the scandium indium iodide ScInI6 (space group No. 58) was studied in r2SCAN, where its formation enthalpy equals -1.00 eV/atom.